compound; case; functional; remark; result
clean wurtzite ZnO(10-10); Cl atom (bonded to Mo) of intact adsorbed MoO2Cl2, adsorption density 0.75 nm⁻²; r²SCAN ΔSCF on r²SCAN+rVV10 geometries; "not checked against measurements; partly dissociated, with a bond stretched by over 18%; at best metastable, as a reacted form is lower; less sure, as electrons probably drifted into a level that the hole pulls down"; "Cl 2p3/2 core-level shift (CLS) from the line of Cl bound to Mo in gas-phase MoO2Cl2 -2.30 eV; electronic relaxation part of the chlorine 2p3/2 XPS shift, referenced to Cl attached to Mo in MoO2Cl2 vapour -1.38 eV"
0.25 ML O(fcc)/Ir(111)-(2×2); Cl atom (bonded to 3 Ir of the surface) of reacted SOCl2 (split into ClOS (on Ir and O) and Cl (on Ir)), adsorption density 0.98 nm⁻²; PBEsol ΔSCF on r²SCAN+rVV10 geometries; "not checked against measurements; other products may be lower"; Cl 2p3/2 binding energy shift relative to Cl bonded to S in gas-phase SOCl2 (work function of the adsorbate-free surface added) -2.13 eV
bare W(110); Cl atom (bonded to Si) of intact adsorbed SiH2Cl2, coverage 0.88 per nm²; r²SCAN ΔSCF on r²SCAN+rVV10 geometries; "not checked against measurements; at best metastable, as a reacted form is lower"; "Cl 2p3/2 binding energy shift relative to Cl bonded to Si in gas-phase SiH2Cl2 (work function of the adsorbate-free surface added) -2.44 eV; Cl 2p3/2 BE shift, initial-state part (adsorbate-free surface WF added, reference: Cl bonded to Si in gas-phase SiH2Cl2) -0.02 eV; electronic relaxation part of the work-function-corrected chlorine 2p3/2 XPS shift vs. Cl attached to Si in SiH2Cl2 vapour (Φ of the adsorbate-free surface added) -2.42 eV"
amorphous HfO2 with 6.7 OH groups/nm²; "Cl atom (in Cl3Zr; bonded to Zr; one of 2 alike) of the adsorbed product of the step O-H* + ZrCl4 → O-ZrCl3* + HCl, adsorption density 0.84 nm⁻²"; r²SCAN ΔSCF on r²SCAN+rVV10 geometries; "not checked against measurements; one small patch, and a learned potential made the glass; the product may have lower forms"; "Cl 2p3/2 core-level shift (CLS) from the line of Cl bound to Zr in gas-phase ZrCl4 -2.96 eV; initial-state component of the Cl 2p3/2 binding energy shift with respect to Cl bound to Zr in gaseous ZrCl4 -2.13 eV; electronic relaxation part of the chlorine 2p3/2 XPS shift, referenced to Cl attached to Zr in ZrCl4 vapour -0.83 eV"
fluorinated (111) surface of cubic bixbyite Y2O3 with 3.1 bridging F atoms per nm²; "Cl atom (in ClMoO2; bonded to Mo) of reacted MoO2Cl2 (split into ClMoO2 (on O and Y) and Cl (on Y)), adsorption density 0.52 nm⁻²"; HSE06 ΔSCF on r²SCAN+rVV10 geometries; "not checked against measurements; other products may be lower"; Cl 2p3/2 core-level shift (CLS) from the line of Cl bound to Mo in gas-phase MoO2Cl2 -1.63 eV
hydroxylated α-Al2O3(0001), with 15.3 bridging OH per nm²; "Cl atom (in Cl4Si2; bonded to Si; accepting an H bond from O; one of 3 alike) of the adsorbed product of the step O-H* + O-Si(SiCl3)Cl2* → (O)2Si(SiCl3)Cl* + HCl (earlier: Si2Cl6 binds at O-H and loses Cl as HCl; SiCl3 = trichlorosilyl), coverage 0.73 per nm²"; HSE06 ΔSCF on r²SCAN+rVV10 geometries; "not checked against measurements; the product may have lower forms"; Cl 2p3/2 core-level shift (CLS) from the line of Cl bound to Si in gas-phase Si2Cl6 -2.09 eV
clean (100) surface of TiN; "Cl atom (bonded to Ti of the surface; one of 2 alike) of reacted SOCl2 (split into OS (on Ti) and 2 × Cl (on Ti)), adsorption density 0.86 nm⁻²"; r²SCAN ΔSCF on r²SCAN+rVV10 geometries; "not checked against measurements; other products may be lower"; "Cl 2p3/2 binding energy shift relative to Cl bonded to S in gas-phase SOCl2 (work function of the adsorbate-free surface added) -5.90 eV; Cl 2p3/2 BE shift, initial-state part (adsorbate-free surface WF added, reference: Cl bonded to S in gas-phase SOCl2) -3.70 eV; electronic relaxation part of the work-function-corrected chlorine 2p3/2 XPS shift vs. Cl attached to S in SOCl2 vapour (Φ of the adsorbate-free surface added) -2.20 eV"
NiSi(010) (clean surface, Pnma indexing, b = shortest axis); Cl atom (bonded to Si) of intact adsorbed SiMe2Cl2, adsorption density 0.89 nm⁻²; RPBE ΔSCF on r²SCAN+rVV10 geometries; "not checked against measurements; the thin slab distorts; the surface is metastable, as it has a lower form; at best metastable, as a reacted form is lower"; core-level Cl 2p3/2 binding-energy shift (relative to Cl bonded to Si in gaseous SiMe2Cl2, after adding the adsorbate-free surface's work function) -0.82 eV
bare Cu(100); Cl atom (bonded to 4 Cu of the surface) of adsorbed atomic Cl, coverage 0.99 per nm²; r²SCAN ΔSCF on r²SCAN+rVV10 geometries; not checked against measurements; "Cl 2p3/2 binding energy shift relative to Cl bonded to H in gas-phase HCl (work function of the adsorbate-free surface added) -4.11 eV; Cl 2p3/2 BE shift, initial-state part (adsorbate-free surface WF added, reference: Cl bonded to H in gas-phase HCl) 0.29 eV; electronic relaxation part of the work-function-corrected chlorine 2p3/2 XPS shift vs. Cl attached to H in HCl vapour (Φ of the adsorbate-free surface added) -4.40 eV"
(101) surface of α-cristobalite SiO2 with a single-silanol density of 4.9 nm⁻²; Cl atom (bonded to 2 Al) of intact adsorbed [AlMe2Cl]2, adsorption density 0.61 nm⁻²; r²SCAN ΔSCF on r²SCAN+rVV10 geometries; "not checked against measurements; partly dissociated, with a bond stretched by over 18%"; "core-level Cl 2p3/2 binding-energy shift (relative to Cl bonded to 2 Al in gaseous [AlMe2Cl]2) -0.80 eV; initial-state part of the Cl 2p3/2 shift (relative to Cl bonded to 2 Al in gaseous [AlMe2Cl]2) -0.25 eV; final-state (screening) part of the Cl 2p3/2 shift (relative to Cl bonded to 2 Al in gaseous [AlMe2Cl]2) -0.55 eV"
hydroxylated rutile SnO2(110), with 4.7 terminal OH and 4.7 bridging OH per nm²; "Cl atom (in Cl3Ti; bonded to Ti; one of 2 alike) of the adsorbed product of the step O-H* + TiCl4 → O-TiCl3* + HCl, coverage 0.78 per nm²"; PBEsol ΔSCF on r²SCAN+rVV10 geometries; "not checked against measurements; the product may have lower forms"; Cl 2p3/2 core-level shift (CLS) from the line of Cl bound to Ti in gas-phase TiCl4 -2.83 eV
bare bixbyite In2O3(111); "Cl atom (in Cl3Ti; bonded to Ti, and to In of the surface) of reacted TiCl4 (split into Cl3Ti (on In and O) and Cl (on In)), coverage 0.56 per nm²"; HSE06 ΔSCF on r²SCAN+rVV10 geometries; "not checked against measurements; other products may be lower"; Cl 2p3/2 core-level shift (CLS) from the line of Cl bound to Ti in gas-phase TiCl4 -2.21 eV
clean C54-TiSi2(001); Cl atom (bonded to Ta) of intact adsorbed TaCl5, adsorption density 0.64 nm⁻²; PBEsol ΔSCF on r²SCAN+rVV10 geometries; "not checked against measurements; the thin slab distorts; the surface is metastable, as it has a lower form; at best metastable, as a reacted form is lower; a charge-transfer final state, so the main line may lie higher"; ΔEB(Cl 2p3/2) + Φ(adsorbate-free surface), relative to the average over 5 Cl bonded to Ta in gaseous TaCl5 -4.62 eV
pristine molybdenum (110) substrate; "Cl atom (bonded to Ta, and to Mo of the surface; one of 2 alike) of intact adsorbed TaCl5, adsorption density 0.89 nm⁻²"; PBEsol ΔSCF on r²SCAN+rVV10 geometries; "not checked against measurements; at best metastable, as a reacted form is lower"; ΔEB(Cl 2p3/2) + Φ(adsorbate-free surface), relative to the average over 5 Cl bonded to Ta in gaseous TaCl5 -2.29 eV
hydrogen-passivated Si(110) surface with one H per outermost Si atom; "Cl atom (bonded to Si of the surface; one of 2 alike) of reacted Cl2 (split into 2 × Cl (on Si)), adsorption density 0.80 nm⁻²"; r²SCAN ΔSCF on r²SCAN+rVV10 geometries; "not checked against measurements; other products may be lower"; "chemical shift ΔEb of the chlorine 2p3/2 binding energy relative to chlorine bonded to chlorine in Cl2 vapour -3.99 eV; initial-state component of the Cl 2p3/2 binding-energy shift with respect to Cl bonded to one other Cl in the free Cl2 molecule -1.68 eV; Cl 2p3/2 final-state shift with respect to Cl bound to Cl in gas-phase Cl2 -2.31 eV"
clean monoclinic ZrO2(-111) slab; Cl atom (bonded to 2 Zr of the surface) of reacted PCl3 (split into Cl2P (on O and Zr) and Cl (on Zr)), adsorption density 0.75 nm⁻²; PBEsol ΔSCF on r²SCAN+rVV10 geometries; "not checked against measurements; other products may be lower"; Cl 2p3/2 core-level shift (CLS) from the line of Cl bound to P in gas-phase PCl3 -3.03 eV